According to r2SCAN+rVV10, a surface Hf atom (bonded to 4 O, and to C and F of the adsorbate; 0.8 Å below the adsorbate-free surface's top heavy atom) beside intact adsorbed hexafluorobutadiene on bare monoclinic HfO2(001) (coverage 0.95 per nm²) (remark: the surface is metastable, as it has a lower form; at best metastable, as a reacted form is lower; a bond of the surface opens) has a shortest bond length Hf-O of 1.92 Å, a longest bond length Hf-O of 2.21 Å, a bond length Hf-C (to the adsorbate) of 2.36 Å and a bond length Hf-F (to the adsorbate) of 2.43 Å.